Computed values

compound; space group; theory; result
NaCdGaF6 (sodium cadmium gallium fluoride); P-31c; r2SCAN; "electric field gradient Vzz at Ga 0.55 ×10²¹ V/m²; EFG asymmetry parameter η at the Ga site 0.00; abs(CQ) for Ga 2.27 MHz; maximum gallium nuclear quadrupole resonance (NQR) frequency 1.14 MHz; electric field gradient Vzz at F 10.6 ×10²¹ V/m²; EFG asymmetry parameter η at the F site 0.39"
K2NaIrF6 (potassium sodium iridium fluoride); Fm-3m; r2SCAN; "electric field gradient Vzz at K 0.00 ×10²¹ V/m²; electric field gradient Vzz at Na 0.00 ×10²¹ V/m²; electric field gradient Vzz at Ir 0.00 ×10²¹ V/m²; electric field gradient Vzz at F 14.3 ×10²¹ V/m²; EFG asymmetry parameter η at the F site 0.00"
FrZnGaF6 (francium zinc gallium fluoride); Imma; r2SCAN; "electric field gradient Vzz at Ga 4.84 ×10²¹ V/m²; EFG asymmetry parameter η at the Ga site 0.05; abs(CQ) for Ga 20.0 MHz; maximum gallium nuclear quadrupole resonance (NQR) frequency 10.0 MHz"
LaCuSi2; Cmcm; r2SCAN; "electric field gradient Vzz at La -0.73 ×10²¹ V/m²; EFG asymmetry parameter η at the La site 0.87; abs(CQ) for La 3.63 MHz; maximum lanthanum nuclear quadrupole resonance (NQR) frequency 0.715 MHz; electric field gradient Vzz at Cu -1.30 ×10²¹ V/m²; EFG asymmetry parameter η at the Cu site 0.07"
intermetallic Mg6Rh5In; Immm; r2SCAN; "electric field gradient Vzz at In 9.70 ×10²¹ V/m²; EFG asymmetry parameter η at the In site 0.58; abs(CQ) for In 181 MHz; maximum indium nuclear quadrupole resonance (NQR) frequency 29.4 MHz"
Ta4CTe5; C2/m; r2SCAN; "electric field gradient Vzz at C -1.88 ×10²¹ V/m²; EFG asymmetry parameter η at the C site 0.16"
Ni6PdO8 (nickel palladium oxide); Fm-3m; r2SCAN+U; "electric field gradient Vzz at Ni -0.63 ×10²¹ V/m²; EFG asymmetry parameter η at the Ni site 0.97; abs(CQ) for Ni 2.48 MHz; maximum nickel nuclear quadrupole resonance (NQR) frequency 1.42 MHz"
Mg2RuGe (magnesium ruthenium germanide); P63/mmc; r2SCAN; "electric field gradient Vzz at Mg -0.48 ×10²¹ V/m²; EFG asymmetry parameter η at the Mg site 0.00; abs(CQ) for Mg 2.30 MHz; maximum magnesium nuclear quadrupole resonance (NQR) frequency 0.690 MHz; electric field gradient Vzz at Ru -3.94 ×10²¹ V/m²; EFG asymmetry parameter η at the Ru site 0.00"